Calculated properties

Within DFT (PBEsol), B incorporated on the Si sublattice (BSi) in molybdenum disilicide in I4/mmm, #139 (remark: not checked against measurements) is found to have a defect formation energy relative to the lowest-energy B site at the Si-rich limit where a native defect becomes spontaneous of 1.21 eV.